Relaxed structures from a DFT study of Be on Ga's site at the As core of the Frank partial of vacancy type in GaAs (F-43m)

They can include metastable forms and reference structures, such as a clean host or a free molecule. Learned potentials proposed many of the starting structures, and made any amorphous part.

The defect in the dipole's cell (As308BeGa307, charge +1), relaxed in r2SCAN:
616
Lattice="21.3215 -21.2769 -1.8854 20.0624 21.2769 1.9412 0 0 16.0337" pbc="T T T"
Ga 26.296 -11.054 0.045
As 26.292 -8.594 0.048
Ga 28.541 -7.64 0.02
Ga 7.865 -6.631 0.037
As 28.53 -5.224 0.04
As 14.846 -4.933 0.045
As 7.91 -4.155 0.019
Ga 30.567 -3.893 0.047
Ga 10.274 -3.615 -0.041
Ga 3.346 -2.954 0.025
As 24.11 -2.11 0.045
Ga 29.548 -1.706 0.04
Ga 26.373 -1.227 0.029
As 3.49 -0.469 0.034
As 37.71 -0.356 0.049
As 19.102 -18.341 0.09
Ga 21.487 -17.578 0.091
As 21.58 -15.116 0.074
Ga 23.939 -14.342 0.064
Ga 16.943 -14.098 0.077
As 23.972 -11.878 0.059
As 17 -11.631 0.07
Ga 19.347 -10.947 0.068
Ga 12.429 -10.396 0.075
As 19.381 -8.496 0.064
As 12.445 -7.936 0.084
Ga 21.704 -7.754 0.06
As 33.077 -7.5 0.054
Ga 14.811 -7.375 0.054
Ga 35.271 -6.276 0.064
As 21.714 -5.308 0.058
Ga 24.015 -4.544 0.052
Ga 17.198 -4.32 0.064
As 35.284 -3.745 0.059
Ga 37.64 -2.853 0.059
As 17.253 -1.899 0.08
Ga 19.572 -1.163 0.068
Ga 12.6 -0.639 0.074
Ga 15.067 2.175 0.247
As 12.76 1.734 1.163
As 11.832 3.983 1.858
Be 9.498 7.368 1.878
Ga 11.65 11.26 1.941
Ga 27.481 -14.311 2.017
Ga 29.712 -10.681 1.995
As 29.768 -8.195 2.038
As 8.96 -7.554 2.05
Ga 31.894 -6.805 2.045
Ga 27.417 -4.404 2.037
Ga 13.724 -4.086 2.039
As 4.503 -3.827 2.026
Ga 6.89 -3.152 2.024
As 27.734 -1.973 2.037
As 7.167 -0.634 2.008
As 34.07 -0.306 2.043
Ga 4.802 0.332 2.011
Ga 31.88 0.991 2.032
As 23.003 1.182 2.043
Ga 25.311 1.955 2.034
As 4.965 2.827 1.995
As 32.156 3.476 2.022
Ga 7.352 3.681 1.986
Ga 34.54 4.033 2.024
As 25.308 4.362 2.023
As 18.551 4.535 2.035
Ga 27.652 4.932 2.02
Ga 14.009 5.207 2.014
Ga 20.839 5.314 2.024
As 7.465 6.207 1.961
As 34.649 6.522 2.012
As 27.726 7.366 2.005
As 13.99 7.612 1.961
As 20.845 7.751 1.993
Ga 30.104 7.87 2.007
Ga 16.26 8.544 1.971
Ga 23.161 8.487 1.997
As 9.613 9.784 1.954
As 30.124 10.33 1.997
As 23.188 10.93 1.983
As 16.281 10.997 1.962
Ga 25.528 11.612 1.988
Ga 18.591 11.85 1.97
As 25.563 14.061 1.975
As 18.626 14.31 1.96
Ga 20.968 15.1 1.967
As 21.038 17.561 1.957
As 22.677 -18.403 2.098
Ga 17.935 -17.487 2.093
As 25.126 -15.144 2.066
As 18.06 -15.008 2.08
Ga 20.421 -14.276 2.078
As 20.479 -11.812 2.07
As 27.481 -11.803 2.054
As 13.546 -11.328 2.068
Ga 22.817 -11.047 2.063
Ga 15.898 -10.709 2.071
As 22.843 -8.588 2.061
As 15.923 -8.255 2.067
Ga 25.153 -7.773 2.051
Ga 18.272 -7.619 2.067
Ga 11.31 -6.955 2.059
As 25.156 -5.322 2.051
As 18.3 -5.181 2.068
As 11.322 -4.462 2.063
Ga 20.616 -4.451 2.062
As 31.896 -4.284 2.051
Ga 34.065 -2.934 2.053
As 20.699 -2.014 2.061
As 13.712 -1.661 2.06
Ga 23.007 -1.245 2.052
Ga 16.115 -1.06 2.075
Ga 38.95 0.457 2.05
As 16.317 1.326 2.124
Ga 18.579 2.11 2.07
As 12.813 1.477 3.627
As 10.712 6.949 3.747
Ga 12.755 8.251 3.948
As 19.967 20.878 3.945
As 12.449 -7.928 4.04
Ga 28.522 -7.607 4.039
As 28.516 -5.2 4.044
Ga 3.353 -2.95 4.024
Ga 29.548 -1.702 4.02
As 3.501 -0.467 3.993
Ga 1.159 0.402 3.991
As 30.541 0.494 4.041
Ga 35.362 0.518 4.038
As 26.41 1.148 4.049
As 8.538 2.655 3.998
As 35.615 3.05 4.032
Ga 3.745 3.659 3.982
As 28.74 4.119 4.043
As 15.154 4.518 4.035
As 21.925 4.458 4.036
Ga 31.126 4.483 4.037
Ga 24.231 5.197 4.044
Ga 17.423 5.359 4.029
As 31.211 6.943 4.016
Ga 33.574 7.486 4.018
As 24.274 7.628 4.002
As 17.423 7.787 3.984
Ga 26.614 8.283 3.987
Ga 19.724 8.591 3.994
As 12.889 10.703 3.954
As 26.644 10.718 3.986
As 19.744 11.038 3.979
Ga 29.018 11.259 3.998
Ga 15.118 11.77 3.965
Ga 22.072 11.8 3.983
As 15.148 14.249 3.956
As 22.118 14.257 3.973
Ga 24.471 14.975 3.981
Ga 17.465 15.13 3.962
As 17.503 17.599 3.952
Ga 19.87 18.402 3.957
As 19.104 -18.339 4.1
Ga 21.49 -17.579 4.102
As 21.58 -15.116 4.084
Ga 23.939 -14.342 4.072
Ga 16.941 -14.102 4.081
As 23.964 -11.877 4.07
As 17 -11.635 4.072
Ga 26.281 -11.046 4.053
Ga 19.347 -10.948 4.073
Ga 12.437 -10.385 4.057
As 26.285 -8.586 4.058
As 19.382 -8.497 4.07
Ga 21.706 -7.755 4.065
Ga 14.812 -7.356 4.07
As 33.075 -7.448 4.063
Ga 7.854 -6.631 4.054
Ga 35.279 -6.253 4.068
As 21.718 -5.309 4.065
As 14.84 -4.911 4.072
Ga 24.02 -4.546 4.057
Ga 17.198 -4.324 4.073
As 7.895 -4.156 4.052
Ga 30.564 -3.888 4.051
As 35.284 -3.729 4.059
Ga 37.642 -2.846 4.067
As 24.114 -2.112 4.058
As 17.262 -1.904 4.062
Ga 19.579 -1.162 4.057
Ga 26.38 -1.232 4.052
As 37.711 -0.35 4.054
Ga 8.253 0.145 4.123
As 19.599 1.267 4.099
Ga 21.894 2.024 4.054
Ga 15.131 2.126 4.078
Ga 10.986 3.23 4.069
Ga 10.261 -3.639 4.173
Ga 12.724 -0.849 4.17
As 10.351 -1.223 4.805
Ga 28.623 1.829 4.802
Ga 9.526 7.452 5.767
As 7.343 6.19 5.923
As 13.992 7.587 5.944
As 9.556 9.989 5.917
Ga 11.677 11.336 5.944
Ga 29.678 -10.616 6.029
As 29.76 -8.147 6.045
As 4.47 -3.841 6.036
Ga 4.668 0.355 6.018
Ga 31.939 0.874 6.042
Ga 25.242 1.911 6.047
As 4.956 2.837 5.985
As 32.154 3.415 6.03
Ga 7.376 3.651 5.994
Ga 34.526 4.025 6.034
As 25.351 4.342 6.029
Ga 27.678 5.066 6.024
Ga 13.934 5.163 6.03
Ga 20.81 5.3 6.035
As 34.647 6.515 6.025
As 27.712 7.464 6.012
As 20.852 7.741 5.996
Ga 30.107 7.89 6.014
Ga 16.252 8.544 5.982
Ga 23.166 8.485 6.002
As 30.133 10.344 6.005
As 23.186 10.926 5.99
As 16.288 10.999 5.972
Ga 25.531 11.589 5.996
Ga 18.596 11.854 5.981
As 25.559 14.043 5.987
As 18.63 14.314 5.969
Ga 20.971 15.103 5.974
As 21.044 17.565 5.961
As 22.687 -18.401 6.109
Ga 17.931 -17.485 6.1
As 25.123 -15.141 6.082
As 18.056 -15.004 6.089
Ga 20.416 -14.273 6.084
Ga 27.475 -14.304 6.058
As 20.476 -11.809 6.08
As 27.476 -11.794 6.062
As 13.537 -11.308 6.076
Ga 22.811 -11.043 6.072
Ga 15.898 -10.721 6.075
As 22.841 -8.584 6.071
As 15.924 -8.273 6.068
Ga 25.151 -7.765 6.063
As 8.969 -7.569 6.056
Ga 18.271 -7.626 6.075
Ga 11.354 -7.091 6.073
Ga 31.891 -6.77 6.062
As 25.157 -5.316 6.064
As 18.298 -5.191 6.076
As 11.41 -4.663 6.077
Ga 20.614 -4.459 6.07
Ga 27.418 -4.397 6.056
As 31.891 -4.256 6.063
Ga 13.753 -4.041 6.101
Ga 6.836 -3.155 6.052
Ga 34.078 -2.941 6.065
As 20.675 -2.025 6.07
As 27.757 -1.968 6.051
Ga 22.989 -1.259 6.062
Ga 16.228 -1.045 6.088
As 6.931 -0.618 6.06
As 34.131 -0.331 6.053
Ga 38.959 0.458 6.059
As 22.964 1.168 6.058
Ga 18.441 2.117 6.089
As 18.506 4.542 6.053
As 13.886 -1.609 6.153
As 16.123 1.358 6.155
As 11.984 3.728 6.23
As 10.382 -1.19 7.33
Ga 28.624 1.834 7.276
As 10.65 6.973 7.848
Ga 8.336 0.219 7.944
Ga 12.82 8.231 7.946
As 7.91 -4.165 8.037
Ga 10.273 -3.618 7.976
Ga 3.351 -2.949 8.04
As 3.496 -0.464 8.044
Ga 1.157 0.404 8.028
As 30.539 0.5 8.042
As 26.416 1.15 8.043
As 8.572 2.849 8.021
As 35.614 3.049 8.039
Ga 3.763 3.661 7.991
As 28.741 4.129 8.012
As 21.927 4.454 8.033
Ga 31.129 4.485 8.019
Ga 24.232 5.195 8.013
As 31.211 6.945 8.018
Ga 33.571 7.501 8.023
As 24.268 7.625 8.013
As 17.444 7.787 7.98
Ga 26.608 8.277 8.033
Ga 19.74 8.588 7.993
As 12.871 10.69 7.953
As 26.636 10.71 8.011
As 19.75 11.036 7.985
Ga 29.008 11.251 8.008
Ga 15.112 11.77 7.968
Ga 22.074 11.797 7.992
As 15.143 14.253 7.963
As 22.111 14.252 7.981
Ga 24.46 14.965 7.985
Ga 17.465 15.134 7.969
As 17.506 17.604 7.96
Ga 19.878 18.407 7.964
As 19.992 20.884 7.951
As 19.098 -18.339 8.105
Ga 21.482 -17.576 8.103
As 21.572 -15.114 8.09
Ga 23.925 -14.335 8.081
Ga 16.945 -14.095 8.093
As 23.96 -11.872 8.078
As 17 -11.627 8.087
Ga 26.275 -11.039 8.066
Ga 19.348 -10.946 8.085
Ga 12.428 -10.4 8.093
As 26.286 -8.581 8.069
As 19.382 -8.495 8.083
As 12.445 -7.944 8.103
Ga 21.706 -7.754 8.078
Ga 28.525 -7.604 8.067
Ga 14.817 -7.398 8.076
As 33.072 -7.444 8.07
Ga 7.861 -6.637 8.054
Ga 35.278 -6.254 8.081
As 21.718 -5.308 8.078
As 28.515 -5.199 8.066
As 14.857 -4.97 8.079
Ga 24.021 -4.545 8.071
Ga 17.202 -4.333 8.085
Ga 30.563 -3.883 8.075
As 35.282 -3.73 8.077
Ga 37.641 -2.847 8.076
As 24.117 -2.111 8.066
As 17.266 -1.915 8.107
Ga 29.552 -1.699 8.061
Ga 19.579 -1.172 8.088
Ga 26.384 -1.231 8.052
Ga 12.709 -0.627 8.088
As 37.71 -0.352 8.065
Ga 35.363 0.518 8.065
As 19.597 1.258 8.063
Ga 21.889 2.021 8.063
Ga 10.64 4.455 8.125
As 15.105 4.522 8.076
Ga 17.385 5.357 8.061
Ga 14.985 2.118 8.212
As 12.619 1.72 8.776
Ga 9.45 7.602 9.847
As 14.086 7.672 9.944
As 9.522 10.059 9.936
As 4.501 -3.83 10.042
Ga 6.888 -3.16 10.037
As 7.164 -0.644 10.014
Ga 4.802 0.326 10.023
As 4.956 2.827 10.014
As 32.157 3.479 10.039
Ga 7.356 3.626 10.014
Ga 34.541 4.035 10.041
As 25.31 4.361 10.036
As 18.541 4.53 10.041
Ga 27.653 4.931 10.036
Ga 20.831 5.31 10.034
As 7.345 6.199 9.965
As 34.651 6.523 10.03
As 27.723 7.365 10.022
As 20.842 7.748 10.012
Ga 30.102 7.868 10.024
Ga 23.158 8.483 10.015
Ga 16.335 8.593 9.979
As 30.122 10.326 10.014
As 23.186 10.927 10.001
As 16.307 11.033 9.975
Ga 11.683 11.346 9.951
Ga 25.525 11.608 10.005
Ga 18.613 11.87 9.986
As 25.56 14.056 9.992
As 18.636 14.326 9.977
Ga 20.976 15.108 9.984
As 21.044 17.568 9.974
As 22.662 -18.405 10.11
Ga 17.934 -17.487 10.11
As 25.104 -15.144 10.085
As 18.059 -15.007 10.099
Ga 20.421 -14.276 10.1
Ga 27.442 -14.288 10.063
As 20.478 -11.812 10.092
As 27.466 -11.787 10.075
As 13.546 -11.33 10.087
Ga 22.816 -11.046 10.088
Ga 15.899 -10.714 10.094
Ga 29.677 -10.627 10.077
As 22.842 -8.588 10.084
As 15.924 -8.262 10.095
As 29.765 -8.163 10.078
Ga 25.153 -7.771 10.079
As 8.956 -7.56 10.066
Ga 18.272 -7.622 10.089
Ga 11.306 -6.96 10.076
Ga 31.898 -6.785 10.082
As 25.157 -5.321 10.079
As 18.301 -5.184 10.093
As 11.322 -4.474 10.078
Ga 20.616 -4.453 10.084
Ga 27.418 -4.405 10.079
As 31.896 -4.274 10.078
Ga 13.732 -4.119 10.075
Ga 34.061 -2.93 10.076
As 20.7 -2.017 10.085
As 27.739 -1.973 10.072
As 13.718 -1.724 10.074
Ga 23.008 -1.248 10.074
Ga 16.094 -1.075 10.087
As 34.07 -0.303 10.061
Ga 38.948 0.457 10.066
Ga 31.881 0.995 10.051
As 23.005 1.179 10.069
As 16.271 1.317 10.095
Ga 25.312 1.953 10.056
Ga 18.538 2.103 10.076
Ga 13.987 5.279 10.097
As 11.551 4.8 10.501
As 12.738 1.525 11.274
As 10.833 6.892 11.714
Ga 12.887 8.279 11.932
Ga 3.346 -2.958 12.037
Ga 29.553 -1.707 12.048
As 3.49 -0.475 12
Ga 1.151 0.398 12.005
Ga 15.032 2.127 12.005
As 8.536 2.625 12.026
As 35.615 3.05 12.05
Ga 3.723 3.656 11.995
As 21.929 4.456 12.041
Ga 17.439 5.356 12.04
As 31.21 6.942 12.034
Ga 33.574 7.485 12.036
As 24.27 7.626 12.02
As 17.426 7.786 12.008
Ga 26.61 8.28 12.006
Ga 19.727 8.589 12.018
As 12.889 10.712 11.957
As 26.641 10.715 12.004
As 19.744 11.037 11.998
Ga 29.014 11.255 12.015
Ga 15.129 11.771 11.98
Ga 22.072 11.799 12.003
As 15.146 14.249 11.972
As 22.117 14.256 11.99
Ga 24.47 14.973 11.997
Ga 17.465 15.13 11.979
As 17.501 17.599 11.969
Ga 19.869 18.401 11.972
As 19.965 20.878 11.957
As 19.101 -18.342 12.118
Ga 21.486 -17.58 12.121
As 21.581 -15.118 12.106
Ga 23.941 -14.344 12.105
Ga 16.941 -14.104 12.101
As 23.967 -11.88 12.095
As 16.999 -11.638 12.095
Ga 26.285 -11.05 12.091
Ga 19.346 -10.949 12.095
Ga 12.436 -10.386 12.076
As 26.289 -8.591 12.087
As 19.381 -8.498 12.092
As 12.447 -7.928 12.059
Ga 21.704 -7.756 12.087
Ga 28.532 -7.626 12.087
As 33.078 -7.48 12.08
Ga 14.811 -7.361 12.103
Ga 7.856 -6.628 12.069
Ga 35.275 -6.268 12.089
As 21.716 -5.31 12.087
As 28.524 -5.216 12.092
As 14.837 -4.917 12.108
Ga 24.017 -4.545 12.081
Ga 17.192 -4.318 12.093
As 7.898 -4.152 12.067
Ga 30.566 -3.891 12.085
As 35.282 -3.739 12.076
Ga 37.639 -2.851 12.085
As 24.113 -2.112 12.081
As 17.247 -1.898 12.082
Ga 19.566 -1.162 12.075
Ga 26.378 -1.232 12.074
Ga 12.697 -0.752 12.098
As 37.71 -0.354 12.07
Ga 8.227 0.129 12.134
As 30.541 0.492 12.059
Ga 35.362 0.517 12.057
As 26.411 1.149 12.07
As 19.568 1.268 12.108
Ga 21.871 2.023 12.069
Ga 11.014 3.093 12.149
As 28.74 4.118 12.06
As 15.173 4.516 12.051
Ga 31.126 4.483 12.056
Ga 24.234 5.195 12.054
Ga 10.264 -3.625 12.178
As 10.345 -1.193 12.8
Ga 28.625 1.828 12.82
As 7.322 6.145 13.925
Ga 9.544 7.309 13.877
As 9.604 9.86 13.882
Ga 4.641 0.341 14.03
As 4.913 2.821 13.994
As 32.153 3.413 14.048
Ga 7.315 3.607 13.984
As 25.348 4.344 14.045
Ga 13.888 5.061 14.028
Ga 27.677 5.064 14.042
Ga 20.834 5.299 14.044
As 34.646 6.513 14.043
As 13.959 7.51 13.971
As 27.711 7.462 14.029
As 20.85 7.741 14.02
Ga 30.107 7.889 14.032
Ga 16.224 8.505 14.007
Ga 23.165 8.486 14.023
As 30.132 10.343 14.022
As 23.187 10.927 14.009
As 16.27 10.97 13.991
Ga 11.688 11.296 13.968
Ga 25.531 11.591 14.013
Ga 18.581 11.839 13.998
As 25.561 14.045 14.004
As 18.621 14.302 13.986
Ga 20.963 15.095 13.99
As 21.037 17.558 13.978
As 22.682 -18.405 14.127
Ga 17.932 -17.488 14.119
As 25.147 -15.149 14.104
As 18.057 -15.007 14.108
Ga 20.417 -14.276 14.106
Ga 27.522 -14.336 14.119
As 20.477 -11.812 14.099
As 27.502 -11.829 14.081
As 13.536 -11.309 14.093
Ga 22.813 -11.046 14.095
Ga 29.767 -10.775 14.063
Ga 15.896 -10.723 14.097
As 22.841 -8.587 14.091
As 15.923 -8.275 14.093
As 29.8 -8.262 14.073
Ga 25.149 -7.768 14.086
As 8.972 -7.562 14.072
Ga 18.269 -7.623 14.095
Ga 11.356 -7.08 14.088
Ga 31.896 -6.815 14.084
As 25.156 -5.318 14.084
As 18.294 -5.187 14.094
As 11.406 -4.645 14.088
Ga 20.608 -4.456 14.088
Ga 27.416 -4.398 14.082
As 31.902 -4.29 14.085
Ga 13.736 -3.98 14.106
As 4.462 -3.846 14.052
Ga 6.825 -3.16 14.065
Ga 34.079 -2.954 14.083
As 20.668 -2.022 14.086
As 27.752 -1.969 14.076
As 13.84 -1.509 14.133
Ga 22.98 -1.256 14.078
Ga 16.206 -1.019 14.102
As 6.904 -0.629 14.068
As 34.13 -0.338 14.069
Ga 38.957 0.454 14.076
Ga 31.94 0.871 14.059
As 22.955 1.17 14.069
As 16.044 1.381 14.134
Ga 25.234 1.915 14.06
Ga 18.391 2.119 14.09
Ga 34.526 4.024 14.052
As 18.538 4.54 14.052
As 12.104 3.393 14.262
As 10.319 -1.16 15.33
Ga 28.624 1.829 15.292
Ga 10.598 4.38 15.831
Ga 8.272 0.251 15.95
Ga 1.153 0.4 16.047
As 8.514 2.844 16
Ga 3.755 3.657 16.017
As 28.739 4.125 16.03
Ga 31.127 4.484 16.036
As 15.181 4.55 16.045
Ga 24.234 5.196 16.032
As 10.569 6.871 16.009
As 31.21 6.944 16.035
Ga 33.57 7.5 16.041
As 24.271 7.626 16.031
As 17.428 7.786 16.011
Ga 12.751 8.135 15.969
Ga 26.611 8.279 16.049
Ga 19.728 8.59 16.015
As 12.859 10.618 15.974
As 26.64 10.713 16.028
As 19.743 11.034 16.003
Ga 29.011 11.256 16.025
Ga 15.088 11.735 15.988
Ga 22.069 11.795 16.01
As 15.136 14.227 15.98
As 22.107 14.248 15.998
Ga 24.456 14.962 16.001
Ga 17.456 15.12 15.987
As 17.501 17.593 15.976
Ga 19.873 18.401 15.981
As 19.989 20.879 15.969
As 30.539 0.492 16.058
Ga 35.363 0.514 16.08
As 26.411 1.153 16.053
As 19.579 1.267 16.063
Ga 21.879 2.024 16.07
As 35.615 3.046 16.056
As 21.93 4.457 16.053
Ga 17.451 5.361 16.06
